{"compound": "InAgSe2", "space_group": "P2/m", "method": "PBEsol", "formation energy [eV/atom]": -0.31, "measured": "InAgSe2 (I-42d): formation enthalpy -241.8 kJ/mol"}
{"compound": "Nb2Si", "space_group": "P63/mmc", "method": "PET-OMat-S (machine-learned potential)", "formation energy [eV/atom]": -0.31}